Simulation summary

(11-20)-oriented Zr<sub>4</sub>GaPN<sub>2</sub> surface in P-6m2, #187, thickness t = 8.3 Å by HSE06 hybrid DFT (remark: doubtful: it includes the strain energy of another functional's geometry) => surface energy σ 1.94 J/m2
(001)-oriented Nb<sub>4</sub>InTe<sub>4</sub>Se<sub>4</sub> surface in F-43m, #216, thickness t = 16.5 Å by GGA-PBEsol => surface energy σ 0.27 J/m2
MoGe2 in P6222, (0001) surface, 13.5 Å film by GGA-PBEsol => surface energy σ 1.59 J/m2
LaIrIn<sub>2</sub> intermetallic in Cmcm, #63, (010) surface plane, thickness t = 10.2 Å by GGA-PBEsol => surface energy σ 0.96 J/m2
Ag5Cu2 in R-3m, (11-20) surface, 5.6 Å film by r2SCAN meta-GGA => surface energy σ 1.14 J/m2
PtAu4Ag4 in I4/mmm, (001) surface, 6.2 Å film by EAM (force field) => surface energy σ 1.12 J/m2
Th2Al2C3 in Pnnm, (010) surface, 5.8 Å film by optPBE-vdW (remark: doubtful: it includes the strain energy of another functional's geometry) => surface energy σ 1.99 J/m2
ZrIrCuAl intermetallic in F-43m, #216, (110) surface plane, thickness t = 6.6 Å by HSE06 hybrid DFT (remark: doubtful: it includes the strain energy of another functional's geometry) => surface energy σ 1.71 J/m2
Mg<sub>4</sub>PdZn<sub>2</sub> intermetallic in R-3m, #166, (0001) surface plane, thickness t = 21.6 Å by HISS (remark: doubtful: it includes the strain energy of another functional's geometry) => surface energy σ 0.74 J/m2
(100)-oriented In<sub>4</sub>GeS<sub>3</sub> surface in Pmmn, #59, thickness t = 8.3 Å by GGA-PBEsol => surface energy σ 0.40 J/m2
ScAuSn intermetallic in P6<sub>3</sub>mc, #186, (10-10) surface plane, thickness t = 3.9 Å by HSE06 hybrid DFT (remark: doubtful: it includes the strain energy of another functional's geometry) => surface energy σ 1.35 J/m2
Ti2TaGe6 in C222, (001) surface, 20.2 Å film by PET-OMAD-S (machine-learned potential) => surface energy σ 1.54 J/m2